Calculated properties

Calculations on Au on Ga's site in zinc-blende GaP (space group F-43m) (charge -1, spin 1/2, about Cs symmetry, nucleus: P with 4 Ga at 2.36 to 2.38 Å, 3.85 Å from the atom with the most spin, mean of 2 alike) with r2SCAN on HSE06 geometries (remark: the isotropic part lacks core polarization) yield an isotropic ³¹P hyperfine coupling constant of 44.8 MHz and a ³¹P anisotropic hyperfine coupling constant b (A∥ = a + 2b) of 13.2 MHz.